Crystal & Space group & Case & Theory & Remark & Result \\
\hline
LaRuZn4 & F-43m & - & MS2 & - & DOS within ~0.2 eV of EF 0.529 states/eV per atom \\
Zr2VN3 & Immm & +0.5% uniaxial strain along [100] & LDA & - & DOS within ~0.2 eV of EF 0.534 states/eV per atom; degree of spin polarisation around EF 28.48 %; largest on-site spin moment 1.214 μB \\
MoAlN₂ & Pmma, orthorhombic & at the lattice parameters of VMoN₂ & PBEsol & - & DOS within ~0.2 eV of EF 0.387 states/eV per atom \\
Cr₅Ta₄Ti & P4/mmm, tetragonal & - & r2SCAN & - & DOS within ~0.2 eV of EF 1.194 states/eV per atom \\
AgNi₄Ti & F4̄3m, cubic & 10 GPa & vdW-DF3-opt2 & - & DOS within ~0.2 eV of EF 0.643 states/eV per atom \\
GaZn₂Sc & Cmcm, orthorhombic & - & WC & - & DOS within ~0.2 eV of EF 0.340 states/eV per atom \\
Mo₂Ba₂PO₅ & P4/mmm, tetragonal & - & LDA & - & DOS within ~0.2 eV of EF 0.261 states/eV per atom \\
FeY₂C₂ & C2/m, monoclinic & ↑↓↑↓ spin stacking of (100) planes & PBEsol & - & DOS within ~0.2 eV of EF 0.713 states/eV per atom; largest on-site spin moment 0.761 μB; total energy with respect to the ferromagnetically initialised solution 17.99 meV per Fe atom \\
ZnIrLaCa & Amm2, orthorhombic & -1.5% [001] uniaxial strain & PBEsol & - & DOS within ~0.2 eV of EF 0.680 states/eV per atom; Fermi-surface average of vF 3.569 10⁵ m/s; energy difference ΔE with respect to the unstrained lattice 0.946 meV per atom; uniaxial stress (+ tensile, − compressive) -0.977 GPa \\
In₂AgAu₃ & P3m1, trigonal & - & LDA & - & DOS within ~0.2 eV of EF 0.322 states/eV per atom \\
AlNiF₆ & R3̄, rhombohedral & - & optB88-vdW & - & DOS within ~0.2 eV of EF 0.668 states/eV per atom; degree of spin polarisation around EF 99.01 %; largest on-site spin moment 0.860 μB \\
Sc₃S₄ & C2/m, monoclinic & - & r2SCAN & - & DOS within ~0.2 eV of EF 0.298 states/eV per atom \\
UCuC2 & P4/nmm & - & HSE06 & - & DOS within ~0.2 eV of EF 0.305 states/eV per atom; degree of spin polarisation around EF 2.44 %; largest on-site spin moment 1.364 μB \\
VW₂S₃Se₃ & Cm, monoclinic & -3% biaxial strain parallel to (100) & LDA & - & DOS within ~0.2 eV of EF 0.397 states/eV per atom \\
fluorite-type MgH₂ & - & - & r2SCAN & - & DOS within ~0.2 eV of EF 0.058 states/eV per atom; VRH shear modulus G 23.89 GPa; Young's modulus (Voigt–Reuss–Hill average) 63.75 GPa; elastic modulus C11 164.6 GPa; elastic modulus C12 14.00 GPa; elastic modulus C44 8.20 GPa \\
Ti₂TaS₄Se₂ & P3m1, trigonal & at the lattice parameters of TaHf₂S₄Se₂ & r2SCAN+D3(BJ) & - & DOS within ~0.2 eV of EF 0.619 states/eV per atom \\
ordered Sn₀.₅Ge₀.₅ & C2/m, monoclinic & -2.4% biaxial strain parallel to (010) & r2SCAN & - & DOS within ~0.2 eV of EF 0.375 states/eV per atom \\
FeLaSi & P4/nmm, tetragonal & - & optB88-vdW & - & DOS within ~0.2 eV of EF 0.947 states/eV per atom \\
PuCaO₄ & R3̄m, rhombohedral & - & r2SCAN & doubtful & DOS within ~0.2 eV of EF 0.535 states/eV per atom; degree of spin polarisation around EF 100 % \\
CdNi₆Ta & P4/mmm, tetragonal & -2% biaxial strain parallel to (001) & HSE06 & - & DOS within ~0.2 eV of EF 0.257 states/eV per atom \\
Sn₃S & Pmm2, orthorhombic & - & rMS-RPBEl & doubtful & DOS within ~0.2 eV of EF 0.382 states/eV per atom; Fermi-surface average of vF 7.551 10⁵ m/s \\
Pd6Cu2B & Fm-3m & - & mBEEF & - & DOS within ~0.2 eV of EF 0.534 states/eV per atom \\
Sn₂CuPt₂MnTi₂ & P4̄m2, tetragonal & - & rev-vdW-DF2 & - & DOS within ~0.2 eV of EF 0.650 states/eV per atom; degree of spin polarisation around EF -25.07 %; largest on-site spin moment 2.225 μB \\
WIr3Co2 & C2/m & -2.25% uniaxial strain along [001] & r2SCAN & - & DOS within ~0.2 eV of EF 0.903 states/eV per atom; degree of spin polarisation around EF -35.53 %; largest on-site spin moment 1.707 μB \\